- NbMo in Cmm2, -1.5% biaxial strain parallel to (001): PET-OMAD-S (machine-learned potential) mean atomic volume 16.1 A^3/atom
- HgCd3S2Se2 in P3m1, -1% biaxial strain parallel to (0001): HSE06 calculated band gap 0.88 eV